DFT results

[DFT-PBEsol] Hf2Mn4Al3 (P-3m1), spins alternating (11-20) planes: mean density of states in a window of roughly ±0.4 eV centred on EF = 0.891 states/eV per atom, maximum site-projected spin moment = 1.497 μ_B, energy relative to the FM-initialized state = 32.10 meV per Mn atom
[DFT-HSE06] U2Nb (I4/mmm): computed band-gap energy = 0.00 eV
[DFT-r2SCAN] VTiZrN4 (Cmc2_1, No. 36): V/N = 10.1 Å³/atom
[DFT-PBEsol] Ni4Pt4Fe (I4/mmm, No. 139): mean density of states in a window of roughly ±0.2 eV centred on EF = 0.928 states/eV per atom, spin polarization P close to the Fermi level = -30.23 %, maximum site-projected spin moment = 3.008 μ_B
[DFT-PBEsol] Ga4NAs2Sb (R3m): mean density of states in a window of roughly ±0.2 eV centred on EF = 0.087 states/eV per atom
[DFT-r2SCAN] NaAg2AlCl6 (R3): hole effective mass (harmonic mean over directions) = 2.826 m₀
[DFT-r2SCAN] In2Al4As5Sb (P3m1): computed min. direct gap = 0.816 eV
[TM] D03 AlFe3, -3.6% [111] uniaxial strain: mean density of states in a window of roughly ±0.2 eV centred on EF = 0.840 states/eV per atom, mean magnitude of the group velocity on the Fermi surface = 2.506 10⁵ m/s, spin polarization P close to the Fermi level = -46.82 %, maximum site-projected spin moment = 2.315 μ_B, strain energy = 19.36 meV atom⁻¹, σ (uniaxial, tension positive) = -15.38 GPa; vs observed: unstrained AlFe3 (Fm-3m): ordered moment 1.46 μB (for Fe, Fe II site, average)
[DFT-PBEsol] Sc6MgZnO2 (Fm-3m), +0.8% biaxial strain in the (110) plane: computed band-gap energy = 0.00 eV
[M11] PtSrO3 (P6_3/mmc, No. 194): computed band-gap energy = 8.66 eV
[DFT-HSE06] Cu3AsS3Se (Ama2, No. 40) (remark: doubtful): computed band-gap energy = 0.38 eV
[DFT-HSE06] ordered ZrIn0.5Al0.25Ga0.25 (Cmmm, No. 65), (001) biaxial strain, ε = +1%: V/N = 20.7 Å³/atom
[DFT-PBEsol] ordered Mg0.5Hg0.5SnSe2 (Imma, No. 74), Imma-type order, 46% pairs of dissimilar atoms: heat of formation = -0.53 eV per atom
[PET-OMat-S (machine-learned potential)] ordered In0.25Ga0.375Al0.375Sb (P3m1, No. 156): lowest optical-branch frequency at the BZ center (negative for an imaginary mode) = 19.69 1/cm
[DFT (LDA)] ordered In0.5Ga0.5BAs2 (Cm, No. 8), 2.5 GPa: V/N = 17.9 Å³/atom
[MACE-MPA-0 (machine-learned potential)] Al5Pt2Nb (I4/mmm, No. 139): C44 = 73.57 GPa, Poisson's ratio νH in the Hill approximation = 0.295, longitudinal wave velocity of the polycrystalline aggregate = 5.220 km/s, shear sound speed (polycrystalline) = 2.816 km/s, Debye temperature from elastic constants = 377.7 K
[DFT-r2SCAN] ZnIrLaCa (Amm2, No. 38): mean density of states in a window of roughly ±0.2 eV centred on EF = 0.630 states/eV per atom, mean magnitude of the group velocity on the Fermi surface = 3.687 10⁵ m/s
[DFT-r2SCAN] ordered Mg0.6Hg0.4Te (I-4m2, No. 119): electron effective mass = 0.13 m₀
[PET-OMAD-S (machine-learned potential)] GaLi2Ba (R-3m, No. 166) (remark: without LO-TO splitting): maximum zone-center phonon frequency (no LO-TO splitting) = 346 1/cm
[M11] SrMnCl4 (P2/m): maximum site-projected spin moment = 4.788 μ_B
[DFT-r2SCAN] GaCrF6 (R-3, No. 148): maximum site-projected spin moment = 2.739 μ_B
[DFT (LDA)] NiIr2Si2 (P3m1, No. 156): mean density of states in a window of roughly ±0.2 eV centred on EF = 0.707 states/eV per atom
[DFT-PBEsol] LaIrH6 (R-3m): D_calc = 7.804 g/cm³, average nearest-neighbor distance ⟨dNN⟩ = 1.773 Å, lattice parameter along the a axis = 4.622 Å, unit-cell edge length c = 11.63 Å, average distance from the Ir site to its 6 nearest neighbors = 1.664 Å
[DFT-HSE06] MnAgSi (P4/nmm, No. 129): net magnetic moment μ = 1.24 μB per atom